[r2SCAN] amorphous indium gallium zinc oxide with an atomic ratio of In:Ga:Zn = 3:2:1, In atom (bonded to 5 O; 2.67 Å from the defect) at an O vacancy (charge +2; the missing O was bonded to 4 In; nearest metals In at 2.4 Å, In at 2.4 Å, In at 2.6 Å, In at 2.7 Å and Ga at 3.3 Å) (remark: not checked against measurements; a learned potential made the glass; includes a lasting rearrangement of the glass; without the cell's charged background, about 0.2 eV higher per unit of positive charge; with the core hole its sign may differ): initial-state In 1s binding-energy shift (relative to its element's mean in the defect-free film) = -0.04 eV, initial-state In 1s binding-energy shift (relative to the same atom without the defect) = 0.01 eV
[r2SCAN] amorphous indium gallium zinc oxide with an atomic ratio of In:Ga:Zn = 3:1:1, In atom (bonded to 5 O; 3.49 Å from the defect) at an O vacancy with one H 4.0 Å away (charge -1; as H on metal; the missing O was bonded to 2 In and 2 Zn; the metals nearest to the vacant site are Ga at 1.6 Å, In at 1.6 Å, Zn at 2.1 Å, Ga at 3.2 Å and Zn at 3.4 Å) (remark: not checked against measurements; a learned potential made the glass; it may ionize in a larger cell; metals trap two of the electrons, and in HSE06 such forms are almost never as stable as charge +1; without the cell's charged background, about 0.2 eV higher per unit of positive charge; with the core hole its sign may differ): initial-state In 1s binding-energy shift (relative to its element's mean in the defect-free film) = -0.24 eV, initial-state In 1s binding-energy shift (relative to the same atom without the defect) = -0.21 eV
[r2SCAN] amorphous In-Ga oxide (In:Ga = 3:1), In atom (bonded to 4 O; to 5 O without the defect; 2.17 Å from the defect) at an O vacancy with one H 2.3 Å away (charge -1; as H on metal; the missing O was bonded to 4 In; the metals nearest to the vacant site are Ga at 1.6 Å, In at 2.2 Å, In at 2.3 Å, In at 2.6 Å and In at 3.7 Å) (remark: not checked against measurements; a learned potential made the glass; it may ionize in a larger cell; metals trap two of the electrons, and in HSE06 such forms are almost never as stable as charge +1; without the cell's charged background, about 0.2 eV higher per unit of positive charge; with the core hole its sign may differ): initial-state In 1s binding-energy shift (relative to its element's mean in the defect-free film) = -0.05 eV, initial-state In 1s binding-energy shift (relative to the same atom without the defect) = 0.22 eV
[r2SCAN] amorphous indium gallium zinc oxide with an atomic ratio of In:Ga:Zn = 2:1:1, In atom (bonded to 5 O; to 6 O without the defect; 3.51 Å from the defect) at an O vacancy holding one H (charge +1; as H on metal; the missing O was bonded to 3 In; nearest metals In at 1.9 Å, In at 2.1 Å, In at 2.3 Å, In at 3.1 Å and Ga at 3.3 Å) (remark: not checked against measurements; a learned potential made the glass; without the cell's charged background, about 0.2 eV higher per unit of positive charge; with the core hole its sign may differ): initial-state In 1s binding-energy shift (relative to its element's mean in the defect-free film) = 0.42 eV, initial-state In 1s binding-energy shift (relative to the same atom without the defect) = 0.04 eV
[r2SCAN] amorphous In-Ga mixed oxide with a molar In-to-Ga ratio of 2:1, In atom (bonded to 7 O; to 6 O without the defect; 3.25 Å from the defect) at interstitial H (charge -1; as a hydroxyl; nearest metals Ga at 2.6 Å, In at 2.7 Å, In at 2.7 Å, In at 2.8 Å and Ga at 3.0 Å) (remark: not checked against measurements; a learned potential made the glass; it may ionize in a larger cell; metals trap two of the electrons, and in HSE06 such forms are almost never as stable as charge +1; without the cell's charged background, about 0.2 eV higher per unit of positive charge; with the core hole its sign may differ): initial-state In 1s binding-energy shift (relative to its element's mean in the defect-free film) = 0.33 eV, initial-state In 1s binding-energy shift (relative to the same atom without the defect) = 0.01 eV
[r2SCAN] amorphous indium gallium zinc oxide with an atomic ratio of In:Ga:Zn = 4:1:1, In atom (bonded to 5 O; to 6 O without the defect; 2.52 Å from the defect) at an O vacancy (charge 0; the missing O was bonded to 3 In; nearest metals In at 1.7 Å, In at 2.1 Å, In at 2.5 Å, In at 3.1 Å and In at 3.1 Å) (remark: not checked against measurements; a learned potential made the glass; it may ionize in a larger cell; with the core hole its sign may differ): initial-state In 1s binding-energy shift (relative to its element's mean in the defect-free film) = -0.12 eV, initial-state In 1s binding-energy shift (relative to the same atom without the defect) = 0.47 eV
[r2SCAN] amorphous indium gallium zinc oxide with an atomic ratio of In:Ga:Zn = 1:2:1, In atom (bonded to 5 O; 3.23 Å from the defect) at an O vacancy with one H 3.3 Å away (charge -1; as H on metal; the missing O was bonded to 2 Ga and 1 Zn; the metals nearest to the vacant site are In at 1.5 Å, Ga at 1.8 Å, Zn at 2.1 Å, In at 3.2 Å and Ga at 3.3 Å) (remark: not checked against measurements; a learned potential made the glass; metals trap two of the electrons, and in HSE06 such forms are almost never as stable as charge +1; without the cell's charged background, about 0.2 eV higher per unit of positive charge; with the core hole its sign may differ): initial-state In 1s binding-energy shift (relative to its element's mean in the defect-free film) = -0.01 eV, initial-state In 1s binding-energy shift (relative to the same atom without the defect) = 0.03 eV
[r2SCAN] amorphous indium gallium zinc oxide with an atomic ratio of In:Ga:Zn = 1:1:4, In atom (bonded to 4 O; to 5 O without the defect; 2.61 Å from the defect) at an O vacancy holding two H (charge +2; as one H on metal and a hydroxyl; the missing O was bonded to 1 In, 1 Ga and 2 Zn; nearest metals Ga at 1.9 Å, Zn at 2.0 Å, In at 2.6 Å, Ga at 3.3 Å and Zn at 3.5 Å) (remark: not checked against measurements; a learned potential made the glass; the structure isn't a minimum in HSE06; without the cell's charged background, about 0.2 eV higher per unit of positive charge; with the core hole its sign may differ): initial-state In 1s binding-energy shift (relative to its element's mean in the defect-free film) = 0.56 eV, initial-state In 1s binding-energy shift (relative to the same atom without the defect) = 0.27 eV
[r2SCAN] amorphous In-Zn mixed oxide with a molar In-to-Zn ratio of 2:1, In atom (with a share of the trapped electrons; neighbours O at 2.19, 2.22, 2.26 and 2.27 Å; nearest metal In at 2.85 Å; 2.15 Å from the defect) at an O vacancy (charge 0; the missing O was bonded to 3 In and 1 Zn; nearest metals In at 2.0 Å, In at 2.1 Å, In at 2.5 Å, Zn at 2.8 Å and In at 3.0 Å) (remark: not checked against measurements; a learned potential made the glass; it may ionize in a larger cell; with the core hole its sign may differ): initial-state In 1s binding-energy shift (relative to its element's mean in the defect-free film) = 0.60 eV, initial-state In 1s binding-energy shift (relative to the same atom without the defect) = 0.24 eV
[r2SCAN] amorphous In-Zn mixed oxide with a molar In-to-Zn ratio of 5:1, In atom (bonded to 5 O; 3.60 Å from the defect) at interstitial H (charge -1; as a hydroxyl; nearest metals Zn at 2.5 Å, In at 2.6 Å, In at 2.9 Å, In at 2.9 Å and In at 3.0 Å) (remark: not checked against measurements; a learned potential made the glass; it may ionize in a larger cell; metals trap two of the electrons, and in HSE06 such forms are almost never as stable as charge +1; without the cell's charged background, about 0.2 eV higher per unit of positive charge; with the core hole its sign may differ): initial-state In 1s binding-energy shift (relative to its element's mean in the defect-free film) = -0.28 eV, initial-state In 1s binding-energy shift (relative to the same atom without the defect) = 0.03 eV
[r2SCAN] amorphous In-Ga-Zn oxide (In:Ga:Zn = 1:1:2), In atom (bonded to 6 O; 2.70 Å from the defect) at interstitial H (charge +1; as a hydroxyl; nearest metals Zn at 2.5 Å, Zn at 2.5 Å, In at 2.7 Å, In at 2.7 Å and In at 2.7 Å) (remark: not checked against measurements; a learned potential made the glass; includes a lasting rearrangement of the glass; without the cell's charged background, about 0.2 eV higher per unit of positive charge; with the core hole its sign may differ): initial-state In 1s binding-energy shift (relative to its element's mean in the defect-free film) = -0.04 eV, initial-state In 1s binding-energy shift (relative to the same atom without the defect) = 0.15 eV
[r2SCAN] amorphous InGaZnO4 quenched at 270 K/ps, In atom (bonded to 6 O; 2.57 Å from the defect) at an O vacancy with one H 4.0 Å away (charge -1; as H on metal; the missing O was bonded to 2 In and 1 Ga; the metals nearest to the vacant site are Zn at 1.7 Å, In at 2.0 Å, In at 2.5 Å, Zn at 3.0 Å and Ga at 3.5 Å) (remark: not checked against measurements; a learned potential made the glass; it may ionize in a larger cell; metals trap two of the electrons, and in HSE06 such forms are almost never as stable as charge +1; without the cell's charged background, about 0.2 eV higher per unit of positive charge; with the core hole its sign may differ): initial-state In 1s binding-energy shift (relative to its element's mean in the defect-free film) = -0.07 eV, initial-state In 1s binding-energy shift (relative to the same atom without the defect) = -0.20 eV
[r2SCAN] amorphous indium gallium zinc oxide with an atomic ratio of In:Ga:Zn = 2:2:1, In atom (bonded to 5 O; 2.62 Å from the defect) at interstitial H (charge -1; as a hydroxyl; nearest metals In at 2.6 Å, Ga at 2.7 Å, In at 2.8 Å, Ga at 2.8 Å and In at 2.8 Å) (remark: not checked against measurements; a learned potential made the glass; metals trap two of the electrons, and in HSE06 such forms are almost never as stable as charge +1; includes a lasting rearrangement of the glass; without the cell's charged background, about 0.2 eV higher per unit of positive charge; with the core hole its sign may differ): initial-state In 1s binding-energy shift (relative to its element's mean in the defect-free film) = -0.48 eV, initial-state In 1s binding-energy shift (relative to the same atom without the defect) = -0.07 eV
[r2SCAN] amorphous In-Ga mixed oxide with a molar In-to-Ga ratio of 1:2, In atom (bonded to 5 O; 3.80 Å from the defect) at interstitial H (charge -1; as H on metal; nearest metals Ga at 1.5 Å, Ga at 2.8 Å, Ga at 3.0 Å, Ga at 3.3 Å and In at 3.4 Å) (remark: not checked against measurements; a learned potential made the glass; usually not the lowest form at this charge; without the cell's charged background, about 0.2 eV higher per unit of positive charge; with the core hole its sign may differ): initial-state In 1s binding-energy shift (relative to its element's mean in the defect-free film) = 0.03 eV, initial-state In 1s binding-energy shift (relative to the same atom without the defect) = -0.10 eV
[r2SCAN] amorphous indium gallium zinc oxide with an atomic ratio of In:Ga:Zn = 2:1:2, In atom (neighbours O at 2.04, 2.09, 2.09 and 2.10 Å; nearest metal Zn at 3.18 Å), defect-free, melt-quenched sample 5 (remark: not checked against measurements; a learned potential made the glass): initial-state In 1s binding-energy shift (relative to its element's mean in the defect-free film) = 0.50 eV
[r2SCAN] amorphous indium gallium zinc oxide with an atomic ratio of In:Ga:Zn = 10:1:1, In atom (bonded to 5 O; 3.83 Å from the defect) at interstitial H (charge -1; as H on metal; nearest metals Ga at 1.6 Å, In at 2.9 Å, In at 3.1 Å, Zn at 3.2 Å and In at 3.3 Å) (remark: not checked against measurements; a learned potential made the glass; the structure isn't a minimum in HSE06; usually not the lowest form at this charge; without the cell's charged background, about 0.2 eV higher per unit of positive charge; with the core hole its sign may differ): initial-state In 1s binding-energy shift (relative to its element's mean in the defect-free film) = -0.04 eV, initial-state In 1s binding-energy shift (relative to the same atom without the defect) = -0.12 eV
[r2SCAN] amorphous In-Ga mixed oxide with a molar In-to-Ga ratio of 1:1, In atom (bonded to 5 O; 2.44 Å from the defect) at an O vacancy with one H 3.7 Å away (charge -1; as H on metal; the missing O was bonded to 1 In and 2 Ga; the metals nearest to the vacant site are In at 1.5 Å, In at 2.0 Å, In at 2.4 Å, In at 3.3 Å and Ga at 3.3 Å) (remark: not checked against measurements; a learned potential made the glass; it may ionize in a larger cell; metals trap two of the electrons, and in HSE06 such forms are almost never as stable as charge +1; without the cell's charged background, about 0.2 eV higher per unit of positive charge; with the core hole its sign may differ): initial-state In 1s binding-energy shift (relative to its element's mean in the defect-free film) = 0.03 eV, initial-state In 1s binding-energy shift (relative to the same atom without the defect) = 0.25 eV
[r2SCAN] amorphous In2O3 (a-In2O3), In atom (bonded to 6 O; 3.35 Å from the defect) at an O vacancy holding two H (charge 0; as two H on metals; the missing O was bonded to 3 In; nearest metals In at 2.2 Å, In at 2.3 Å, In at 2.4 Å, In at 3.2 Å and In at 3.2 Å) (remark: not checked against measurements; a learned potential made the glass; with the core hole its sign may differ): initial-state In 1s binding-energy shift (relative to its element's mean in the defect-free film) = -0.15 eV, initial-state In 1s binding-energy shift (relative to the same atom without the defect) = -0.26 eV
[r2SCAN] amorphous In-Zn oxide (In:Zn = 1:2), In atom (bonded to 5 O; 3.56 Å from the defect) at an O vacancy holding two H (charge 0; as two H on metals; the missing O was bonded to 2 In and 2 Zn; nearest metals In at 2.1 Å, Zn at 2.2 Å, Zn at 2.4 Å, In at 2.8 Å and Zn at 3.0 Å) (remark: not checked against measurements; a learned potential made the glass; includes a lasting rearrangement of the glass; with the core hole its sign may differ): initial-state In 1s binding-energy shift (relative to its element's mean in the defect-free film) = -0.18 eV, initial-state In 1s binding-energy shift (relative to the same atom without the defect) = 0.10 eV
[r2SCAN] amorphous In-Zn mixed oxide with a molar In-to-Zn ratio of 1:1, In atom (bonded to 5 O; 2.09 Å from the defect) at an O vacancy (charge +2; the missing O was bonded to 1 In and 2 Zn; nearest metals Zn at 2.0 Å, In at 2.1 Å, Zn at 2.4 Å, Zn at 3.4 Å and Zn at 3.4 Å) (remark: not checked against measurements; a learned potential made the glass; includes a lasting rearrangement of the glass; without the cell's charged background, about 0.2 eV higher per unit of positive charge; with the core hole its sign may differ): initial-state In 1s binding-energy shift (relative to its element's mean in the defect-free film) = 0.22 eV, initial-state In 1s binding-energy shift (relative to the same atom without the defect) = 0.24 eV
[r2SCAN] amorphous indium gallium zinc oxide with an atomic ratio of In:Ga:Zn = 5:1:3, In atom (bonded to 6 O; 3.48 Å from the defect) at an O vacancy (charge +2; the missing O was bonded to 2 In and 2 Zn; nearest metals Zn at 2.4 Å, In at 2.6 Å, Zn at 2.6 Å, In at 2.7 Å and In at 3.3 Å) (remark: not checked against measurements; a learned potential made the glass; includes a lasting rearrangement of the glass; without the cell's charged background, about 0.2 eV higher per unit of positive charge; with the core hole its sign may differ): initial-state In 1s binding-energy shift (relative to its element's mean in the defect-free film) = -0.27 eV, initial-state In 1s binding-energy shift (relative to the same atom without the defect) = -0.03 eV
[r2SCAN] amorphous indium gallium zinc oxide with an atomic ratio of In:Ga:Zn = 2:1:3, In atom (bonded to 6 O; to 5 O without the defect; 3.84 Å from the defect) at an O vacancy holding two H (charge +2; as one H on metal and a hydroxyl; the missing O was bonded to 2 In and 2 Zn; nearest metals In at 2.1 Å, In at 2.2 Å, Zn at 2.6 Å, Zn at 3.1 Å and Zn at 3.2 Å) (remark: not checked against measurements; a learned potential made the glass; without the cell's charged background, about 0.2 eV higher per unit of positive charge; with the core hole its sign may differ): initial-state In 1s binding-energy shift (relative to its element's mean in the defect-free film) = 0.32 eV, initial-state In 1s binding-energy shift (relative to the same atom without the defect) = 0.38 eV
[r2SCAN] amorphous In-Zn mixed oxide with a molar In-to-Zn ratio of 1:5, In atom (bonded to 4 O and 2 H; to 5 O without the defect; 1.83 Å from the defect) at an O vacancy holding two H (charge 0; as two H on metals; the missing O was bonded to 2 In and 2 Zn; nearest metals Zn at 2.1 Å, Zn at 2.1 Å, In at 2.2 Å, In at 2.8 Å and Zn at 3.2 Å) (remark: not checked against measurements; a learned potential made the glass; with the core hole its sign may differ): initial-state In 1s binding-energy shift (relative to its element's mean in the defect-free film) = 0.09 eV, initial-state In 1s binding-energy shift (relative to the same atom without the defect) = -0.29 eV
[r2SCAN] amorphous indium gallium zinc oxide with an atomic ratio of In:Ga:Zn = 1:4:1, In atom (bonded to 5 O; 3.69 Å from the defect) at an O vacancy holding two H (charge 0; as two H on metals; the missing O was bonded to 3 Ga; nearest metals Ga at 2.1 Å, Ga at 2.3 Å, Ga at 2.9 Å, Zn at 3.0 Å and Ga at 3.2 Å) (remark: not checked against measurements; a learned potential made the glass; includes a lasting rearrangement of the glass; with the core hole its sign may differ): initial-state In 1s binding-energy shift (relative to its element's mean in the defect-free film) = -0.31 eV, initial-state In 1s binding-energy shift (relative to the same atom without the defect) = -0.52 eV
[r2SCAN] amorphous indium gallium zinc oxide with an atomic ratio of In:Ga:Zn = 2:3:1, In atom (bonded to 5 O; to 6 O without the defect; 2.54 Å from the defect) at an O vacancy holding one H (charge -1; as H on metal; the missing O was bonded to 1 In, 2 Ga and 1 Zn; nearest metals Zn at 1.6 Å, Ga at 2.0 Å, Ga at 2.1 Å, In at 2.5 Å and Ga at 2.9 Å) (remark: not checked against measurements; a learned potential made the glass; it may ionize in a larger cell; metals trap two of the electrons, and in HSE06 such forms are almost never as stable as charge +1; without the cell's charged background, about 0.2 eV higher per unit of positive charge; with the core hole its sign may differ): initial-state In 1s binding-energy shift (relative to its element's mean in the defect-free film) = 0.22 eV, initial-state In 1s binding-energy shift (relative to the same atom without the defect) = 0.27 eV